amorphous InGaZnO4 of low density (5.24 g/cm³), O atom (bonded to 1 In and 2 Ga at 1.83 to 2.11 Å), defect-free, quenched sample 7
functional: r²SCAN
remark: such values missed their lab check; a learned potential made the glass
¹⁷O QCC (C_Q): 4.77 MHz
EFG tensor asymmetry: 0.25